Simulation summary

Formula & Space group & Case & Functional & Result \\
\hline
calcium hexaboride(1 1 1) surface & Pm-3m, No. 221 & - & RPBE & RPBE-calculated nitrogen adsorption energy ΔE_N* -0.47 eV \\
Ru2Rh3(0001) surface & P-3m1, No. 164 & - & RPBE & RPBE-calculated nitrogen adsorption energy ΔE_N* -0.22 eV; RPBE-calculated oxygen adsorption energy ΔE_O* 0.37 eV; ΔE_N* − ΔE_O* (RPBE) -0.59 eV \\
TaW3B4(2 1 0) surface & Pm, No. 6 & - & RPBE & RPBE-calculated nitrogen adsorption energy ΔE_N* -0.99 eV \\
Hf5TiC6 & C2/m, No. 12 & - & RPBE & RPBE-calculated nitrogen adsorption energy ΔE_N* -0.01 eV \\
C14 Laves phase ScTc2(0001) surface & - & - & RPBE & RPBE-calculated nitrogen adsorption energy ΔE_N* -0.92 eV; RPBE-calculated oxygen adsorption energy ΔE_O* -1.69 eV; ΔE_N* − ΔE_O* (RPBE) 0.77 eV \\
La3Pt2(10-11) surface & R-3, No. 148 & - & RPBE & RPBE-calculated nitrogen adsorption energy ΔE_N* -2.08 eV \\
hexagonal CoNiP(11-21) surface & P-62m, No. 189 & - & RPBE & RPBE-calculated nitrogen adsorption energy ΔE_N* -0.28 eV; RPBE-calculated oxygen adsorption energy ΔE_O* 0.04 eV; ΔE_N* − ΔE_O* (RPBE) -0.32 eV \\
Mn5Ga2B2(1 0 0) surface & Cmce, No. 64 & - & RPBE & RPBE-calculated nitrogen adsorption energy ΔE_N* -0.28 eV \\
Li8Ca & I4/mmm & (110) surface & RPBE & RPBE-calculated nitrogen adsorption energy ΔE_N* -1.66 eV \\
Mg8Ni15RuIn8(1 1 0) surface & F-43m, No. 216 & - & RPBE & RPBE-calculated nitrogen adsorption energy ΔE_N* -0.69 eV; RPBE-calculated oxygen adsorption energy ΔE_O* -0.65 eV; ΔE_N* − ΔE_O* (RPBE) -0.04 eV \\
Th3UC4 & Cmmm & (201) surface & RPBE & RPBE-calculated nitrogen adsorption energy ΔE_N* -1.42 eV \\
VMo2Si(1 1 0) surface & P42/mmc, No. 131 & - & RPBE & RPBE-calculated nitrogen adsorption energy ΔE_N* -1.76 eV \\
TiAl12(0001) surface & P63/m, No. 176 & - & RPBE & RPBE-calculated nitrogen adsorption energy ΔE_N* -0.99 eV \\
La2CoCuGe2N2(1 1 1) surface & P-4m2, No. 115 & - & RPBE & RPBE-calculated nitrogen adsorption energy ΔE_N* 0.11 eV \\
Pu4MnFe3Si4(0 0 1) surface & P-42m, No. 111 & - & RPBE & RPBE-calculated nitrogen adsorption energy ΔE_N* -1.28 eV \\
CeAl4 & Imma & (121) surface & RPBE & RPBE-calculated nitrogen adsorption energy ΔE_N* -0.96 eV \\